With MACE-MPA-0 (machine-learned potential), we obtain for cubic La3YO (Pm-3m) (P = 1.5 GPa) a lowest zone-center optical phonon frequency (negative if imaginary) of 59.95 cm⁻¹.
With MACE-MPA-0 (machine-learned potential), we obtain for KCa2InBr6 (R3) a lowest zone-center optical phonon frequency (negative if imaginary) of 39.10 cm⁻¹.
Calculations on cubic NaCdIrH6 (F-43m) with r2SCAN meta-GGA yield a volume of 9.3 Å3/atom.
Calculations on rhombohedral Sr4SnTe5 (R-3m) with PET-MAD-S 1.6 (machine-learned potential) yield a lowest zone-center optical phonon frequency (negative if imaginary) of 36.44 cm⁻¹.
With HLE17, we obtain for CsCdTlCl6 (P312) (+1.5% biaxial strain in the (0001) plane) a calculated lowest direct bandgap of 2.813 eV.
Calculations on tetragonal LiZn2InO4 (I-42m) with TM (remark: doubtful: it includes the strain energy of another functional's geometry) yield an enthalpy of formation of -1.58 eV atom⁻¹.
Calculations on Ti4BN3 (R-3m) with PET-OMAD-S (machine-learned potential) (remark: without LO-TO splitting) yield a highest phonon wavenumber at q = 0 (without LO–TO splitting) of 693 cm⁻¹.
Calculations on rhombohedral Cd5SSe3Te (R3m) with r2SCAN meta-GGA yield a volume of 23.4 Å3/atom.